MS-B86bl predicts that Al4 Ga1 N8 Sc3 [Cm, no. 8] (remark: doubtful: it includes the strain energy of another functional's geometry) has an E_f of -1.21 eV/atom. MACE-MPA-0 (machine-learned potential) predicts that Al1 Ti1 V1 [I4mm, no. 107] has an elastic constant C44 of 82.06 GPa and a Poisson's ratio (Hill) of 0.335. TASK predicts that Cd2 K1 Li2 Rb1 Te4 [C222, no. 21] has a m_e* of 0.27 mₑ. rVV10 gives C4H9NO4Te [Pc, no. 7] a theoretical direct gap E_g,dir of 3.046 eV. PET-OMat-S (machine-learned potential) predicts that Cl6 Fe1 K1 Y1 [P312, no. 149] has an incompressibility of 16 GPa. SCAN predicts that Ga2ScB3N6 [P-62m] (remark: doubtful) has a hole eff. mass (directional harmonic avg.) of 1.016 mₑ. PBEsol+DMFT predicts that MnCo2Ni [I-4m2] has a largest local d moment surviving at long times in the paramagnet of 3.117 μB and a largest unscreened (instantaneous) d-shell local moment of 3.402 μB. DFT (r2SCAN) gives Fe5 In2 Si1 [Fmmm, no. 69] (lattice parameters set to Fe5Al2Si values) a near-Fermi-level density of states (DOS, window half-width ≈ 0.4 eV) of 0.823 states/eV per atom, a spin polarisation in the vicinity of the Fermi level of -21.35 % and a largest atomic spin magnetic moment of 2.398 μB. MACE-MPA-0 (machine-learned potential) predicts that ZrV2C2 [Immm] has an incompressibility of 183 GPa. DFT (PBEsol) gives Al1 Fe1 Li2 O4 [Pmn2_1, no. 31] an E_f of -2.17 eV/atom. HSEsol gives Hg1 Pb1 Se4 Sn2 [P2/m, no. 10] a theoretical E_g of 0.00 eV. SevenNet-l3i5 (machine-learned potential) predicts that Ba4 Hf3 O12 Sn1 [P4/mmm, no. 123] has a frequency of the lowest Γ-point optical mode (negative values denote imaginary frequencies) of 55.50 cm-1. hybrid DFT (HSE06) gives Al5 As1 Ga1 P5 [P3m1, no. 156] an E_f of -0.67 eV/atom. EAM (force field) gives Au7 Co1 [I4/mmm, no. 139] (remark: not the ground state; without LO-TO splitting) a highest-frequency Γ mode without LO–TO splitting of 155 cm-1. DFT (r2SCAN) predicts that Co2 Mg1 Zr1 [Fm-3m, no. 225] (biaxially strained by +4.5% in the (110) plane) has a volume per atom of 15.2 Å3/atom. DFT (LDA) predicts that Ru1 W2 [I4/mmm, no. 139] has a reflectance at 589 nm of 61.26 %, an optical constant n at 589 nm of 2.726, an extinction coefficient κ (λ = 589 nm) of 3.777, an optical constant n at 193 nm of 1.324 and an extinction coefficient κ (λ = 193 nm) of 3.265. DFT (PBEsol) predicts that Nb1 Pt4 S6 Se4 [P3m1, no. 156] (+2.4% [11-20] uniaxial strain, lateral dimensions fixed) has a theoretical E_g of 0.00 eV. hybrid DFT (HSE06) predicts that C1 Cd1 Mo1 Nb1 [P-3m1, no. 164] has a near-Fermi-level density of states (DOS, window half-width ≈ 0.2 eV) of 0.441 states/eV per atom. DFT (r2SCAN) gives Cd5 O1 Se4 [I-4m2, no. 119] a Debye temperature from elastic constants of 181.5 K. DFT (PBEsol) predicts that Hg1 K4 P2 [R-3m, no. 166] (biaxially strained by +1% in the (11-20) plane) has a theoretical E_g of 0.92 eV. DFT (PBEsol) gives Rh1 Si2 Zn1 [P4/nmm, no. 129] a theoretical E_g of 0.00 eV. r2SCAN+D3(BJ) predicts that Sb4Te2S [R-3m] has a cell parameter a of 4.192 Å, a lattice constant c of 41.87 Å, a density of 6.054 g/cm^3 and an average nearest-neighbor distance ⟨d_NN⟩ of 2.924 Å. HSE06+D3(BJ) predicts that C4H8N10O8 [P-1, no. 2] (under 3 GPa) (remark: doubtful: the cell isn't fully relaxed) has a theoretical E_g of 3.76 eV. PET-OMat-S (machine-learned potential) predicts that Au1 Mg4 Rh1 [Cmmm, no. 65] has an incompressibility of 61 GPa.